Computed values

At the vdW-DF-C09 level, neutral germanium on the selenium site (3-fold site) in tetragonal Pd4GeSe8 (space group I-4m2, #119) (26-atom cell, from the pure elements) (remark: doubtful: it includes the strain energy of another functional's geometry) shows a defect formation enthalpy ΔH_f of 0.21 eV.
According to PBEsol, the neutral titanium vacancy (13-fold site) in tetragonal Ti4CoAg (space group P4/mmm, #123) (24-atom cell, from the pure elements) has a defect formation enthalpy ΔH_f of 3.49 eV.
According to rMS-RPBEl, the neutral tantalum vacancy in trigonal Ti2TaB6 (space group P-31m, #162) (54-atom cell, from the pure elements) (remark: doubtful: it includes the strain energy of another functional's geometry) has a defect formation enthalpy ΔH_f of 2.77 eV.
At the PET-OMat-S (machine-learned potential) level, a neutral Sb-on-P antisite in SbP (space group P-1) (36-atom cell, P-rich) (remark: doubtful: it includes the strain energy of another functional's geometry) shows a defect formation enthalpy ΔH_f of 0.58 eV.
According to LDA, a neutral Fe vacancy in Mn3FeSi4 (space group R3) (32-atom cell, from the pure elements) (remark: doubtful: it includes the strain energy of another functional's geometry) has a defect formation enthalpy ΔH_f of 2.31 eV.
At the BLYP level, a neutral native oxygen interstitial in rhombohedral Cd2InSbO6 (space group R3, #146) (30-atom cell, from the pure elements) (remark: doubtful: it includes the strain energy of another functional's geometry) shows a defect formation enthalpy ΔH_f of 2.50 eV.
According to r2SCAN, a neutral Nb-on-Ti antisite in Ti2NbAl9 (space group I4/mmm) (48-atom cell, from the pure elements) has a defect formation enthalpy ΔH_f of -0.17 eV.
According to TM, the neutral aluminum vacancy (next to 8 Al and 4 Ta) in tetragonal TiTaAl4 (space group I-4m2, #119) (24-atom cell, from the pure elements) (remark: doubtful: it includes the strain energy of another functional's geometry) has a defect formation enthalpy ΔH_f of 1.93 eV.
At the optB88-vdW level, the neutral hafnium vacancy (site 2 of 2) in monoclinic YSc2Hf3N6 (space group C2/m, #12) (36-atom cell, from the pure elements) (remark: doubtful: it includes the strain energy of another functional's geometry) shows a defect formation enthalpy ΔH_f of 3.93 eV.
At the r²SCAN+SOC level, neutral gold on the niobium site in tetragonal Nb2Pt9Au (space group P4/mmm, #123) (24-atom cell, from the pure elements) (remark: doubtful: it includes the strain energy of another functional's geometry) shows a defect formation enthalpy ΔH_f of 3.22 eV.
At the SevenNet-l3i5 (machine-learned potential) level, the neutral palladium vacancy (site 2 of 3) in orthorhombic La2Pd4InAl3 (space group C222, #21) (30-atom cell, from the pure elements) (remark: doubtful: it relaxed to a cell whose proportions differ from the given one's by over 8%) shows a defect formation enthalpy ΔH_f of 1.76 eV.
According to r2SCAN, neutral hafnium on the aluminum site (site 2 of 4) in monoclinic Sc3HfAl8 (space group Cm, #8) (36-atom cell, from the pure elements) has a defect formation enthalpy ΔH_f of 1.87 eV.
According to HSE06, the neutral selenium vacancy (site 6 of 6) in monoclinic MgCd2Se3 (space group Cm, #8) (24-atom cell, from the pure elements) (remark: doubtful: it includes the strain energy of another functional's geometry) has a defect formation enthalpy ΔH_f of 3.24 eV.
At the PET-OMAD-S+D3(BJ) (machine-learned potential) level, a neutral N vacancy (next to 1 Ge and 3 Si) in SnGe2Si3N8 (space group R-3m) (28-atom cell, from the pure elements) shows a defect formation enthalpy ΔH_f of 3.46 eV.
According to r2SCAN, a neutral W vacancy in WSiC2 (space group R3m) (28-atom cell, from the pure elements) has a defect formation enthalpy ΔH_f of 2.34 eV.
At the PBEsol level, neutral gallium on the molybdenum site (site 3 of 3) in trigonal TiMo3Ga2C2 (space group P3m1, #156) (32-atom cell, from the pure elements) shows a defect formation enthalpy ΔH_f of 2.47 eV.
At the BEEF-vdW level, the neutral vanadium vacancy (site 2 of 2) in monoclinic V3MnO8 (space group C2, #5) (24-atom cell, from the pure elements) (remark: not the ground state; doubtful: it includes the strain energy of another functional's geometry) shows a defect formation enthalpy ΔH_f of 7.11 eV.
At the SevenNet-0+D3(BJ) (machine-learned potential) level, the neutral sulfur vacancy (site 3 of 3) in orthorhombic WMoS3Se (space group Imm2, #44) (24-atom cell, from the pure elements) shows a defect formation enthalpy ΔH_f of 3.28 eV.
According to r²SCAN+D3(BJ)-ATM, the neutral copper vacancy in hexagonal CuF3 (space group P6322, #182) (24-atom cell, Cu-rich) (remark: doubtful: it includes the strain energy of another functional's geometry) has a defect formation enthalpy ΔH_f of 6.10 eV.
According to r2SCAN, the neutral tellurium vacancy (site 2 of 2) in trigonal MoSeTe (space group P-3m1, #164) (36-atom cell, from the pure elements) (remark: doubtful: it includes the strain energy of another functional's geometry) has a defect formation enthalpy ΔH_f of 2.13 eV.
At the HSE06 level, a neutral Mo-on-Hf antisite (site 3 of 3) in Hf3MoC2Si2 (space group P3m1) (32-atom cell, from the pure elements) (remark: doubtful: it includes the strain energy of another functional's geometry) shows a defect formation enthalpy ΔH_f of 1.70 eV.
According to MACE-MPA-0 (machine-learned potential), neutral gallium on the phosphorus site in monoclinic GaAlPSb (space group P2/m, #10) (32-atom cell, from the pure elements) has a defect formation enthalpy ΔH_f of 0.53 eV.
At the MACE-MPA-0 (machine-learned potential) level, a neutral hydrogen interstitial defect in trigonal CaPdIn (space group P31m, #157) (27-atom cell, from the pure elements) shows a defect formation enthalpy ΔH_f of -0.26 eV.
At the TM level, a neutral Ir-on-Ta antisite in TaIrO4 (space group C2/m) (48-atom cell, from the pure elements) (remark: doubtful: it includes the strain energy of another functional's geometry) shows a defect formation enthalpy ΔH_f of 8.52 eV.
At the r2SCAN level, the neutral chromium vacancy in orthorhombic CrAl2 (space group Cmcm, #63) (48-atom cell, Cr-rich) shows a defect formation enthalpy ΔH_f of 1.15 eV.
According to r²SCAN+D3(BJ)-ATM, a neutral oxygen interstitial defect in tetragonal CaAuBi2 (space group P4/nmm, #129) (32-atom cell, from the pure elements) has a defect formation enthalpy ΔH_f of -2.03 eV.
According to SCAN, the neutral oxygen vacancy (3-fold site) in orthorhombic BiTaO4 (space group Pnc2, #30) (24-atom cell, from the pure elements) (remark: doubtful: it includes the strain energy of another functional's geometry) has a defect formation enthalpy ΔH_f of 4.72 eV.
According to r²SCAN+D3(BJ), neutral sodium on the silver site (site 2 of 2) in rhombohedral NaAg2SbBr6 (space group R3, #146) (30-atom cell, from the pure elements) has a defect formation enthalpy ΔH_f of -2.77 eV.
According to r2SCAN, the neutral arsenic vacancy (site 3 of 7) in triclinic In7GaPAs7 (space group P1, #1) (32-atom cell, from the pure elements) has a defect formation enthalpy ΔH_f of 2.66 eV.
At the PET-OMAD-S (machine-learned potential) level, the neutral palladium vacancy in orthorhombic TiPtPd (space group Pnma, #62) (24-atom cell, from the pure elements) shows a defect formation enthalpy ΔH_f of 1.99 eV.
At the LDA level, a neutral native germanium interstitial in trigonal CoNi6Ge4 (space group P3m1, #156) (33-atom cell, from the pure elements) (remark: doubtful: it includes the strain energy of another functional's geometry) shows a defect formation enthalpy ΔH_f of -0.14 eV.
According to PBEsol, the neutral silver vacancy in rhombohedral Ba8AuAg3 (space group R-3m, #166) (24-atom cell, from the pure elements) has a defect formation enthalpy ΔH_f of 0.29 eV.